First-principles data

Task: estimate the r2SCAN+rVV10 result for a lone iridium adatom at a B step on Ir(111) whose edge has tin in every second site (remark: this method missed its lab check on barriers; the search for paths was incomplete; the adatom is metastable, as it's lower once it enters or rearranges the surface; a saddle lies slightly off the traced path; the program warned about an electronic state; the added element's arrangement is assumed).
Answer: step-down diffusion barrier via atomic exchange, relative to the upper-edge site 0.306 eV and Schwoebel barrier for exchange at the step edge (descent saddle less terrace saddle) 0.004 eV